First-principles data

W_Ga near the a-HfO2/a-InGa3Zn2O8 interface, at a depth of 0.9 Å in amorphous InGa3Zn2O8 from interface 2, 4-fold coordinated by O / TASK (remark: one site in one model; one charge is only metastable; the glass itself may hold the carrier; includes a wider rearrangement of the stack) / defect level (+2/+1) above EV of a-InGa3Zn2O8 3.01 eV / defect level (+2/0) above EV of a-InGa3Zn2O8 2.80 eV
V_O with added H near the a-Al2O3/a-InGa3Zn2O8 interface, at a depth of 1.2 Å in amorphous Al2O3 from interface 1 / TASK (remark: one site in one model; one charge is only metastable; the defect moves or rebonds away from this site; the same calculation in HSE06 missed its lab check) / defect level (+1/0) above EV of a-InGa3Zn2O8 4.15 eV / defect level (+1/-1) above EV of a-InGa3Zn2O8 3.50 eV